Simulation summary

| Crystal | Symmetry | System | Method | Remark | Result |
|---|---|---|---|---|---|
| WTaS$_4$ | P$\bar{6}$m2, hexagonal | neutral W vacancy, 24-atom supercell, elemental reference states | SCAN | doubtful: it includes the strain energy of another functional's geometry | energy of formation 6.12 eV |
| ReW$_3$ | Immm, orthorhombic | (010)-oriented surface, film thickness 8.9 Å | PBEsol | - | surface energy 3.48 J/m^2 |
| SnGe$_6$C | P3m1, trigonal | neutral Ge vacancy (site 6 of 6), supercell size: 32 atoms | SCAN | - | D(E) averaged from about 0.4 eV below to about 0.4 eV above E$_F$ 0.139 states/eV per atom |
| half-Heusler SnInLi | - | Pb substitutional on In, 1 of 8 replaced | PBEsol | doubtful: it includes the strain energy of another functional's geometry | energy of substitution 0.69 eV |
| BiYO2Te | I4mm | neutral Bi vacancy, 25-atom cell, from the pure elements | PBE | doubtful: it includes the strain energy of another functional's geometry | energy of formation 3.31 eV |
| InGa2AlSb4 | P3m1 | - | PBEsol | - | ΔE$_f$ -0.08 eV per atom |
| GeO | P4/nmm | - | r2SCAN+rVV10 | - | computed widest gap in the density of states around E$_F$ 1.003 eV; computed gap between the highest occupied and lowest unoccupied levels 1.003 eV |
| TaNb3N4 | Fmm2 | - | PBEsol | - | cell parameter a 5.719 Å; cell length b 5.863 Å; lattice parameter c 10.15 Å |
| NiCoSi$_2$ | Pmn2$_1$, orthorhombic | neutral antisite Ni on the Si sublattice (site 1 of 2), -1.5% biaxial strain in the (100) plane of the ordered structure, 32-atom supercell | PBEsol | - | average outward displacement of the defect's nearest neighbors 0.033 Å; maximum host-atom displacement 0.144 Å |
| Nb$_3$TaAsP$_3$ | Cm, monoclinic | neutral antisite P on the Nb sublattice (site 1 of 3), 24-atom supercell, elemental reference states | PBE | - | energy of formation 3.93 eV |
| YCl3 | C2/m | sheet, 1 layer | LDA (VWN) | - | hole conductivity effective mass (directional harmonic mean) 2.873 mₑ |
| diamond cubic silicon | Fd$\bar{3}$m, cubic | (111)-oriented surface, H-terminated 12.6 Å slab | LAK | - | conduction band minimum below the vacuum level 3.48 eV |